First-principles data

hybrid DFT (HSE06) predicts that Zn2Mg5O7 (#36) has an E_f of -2.38 eV per atom. r2SCAN+rVV10 gives Al3NdC3 (#160) an E_f of -0.30 eV per atom. DFT (r2SCAN) gives V6Hf2Co2TlNa5O24 (#5) an E_f of -2.52 eV per atom. DFT (r2SCAN) predicts that Ba8O15 (#129) has an E_f of -2.14 eV per atom.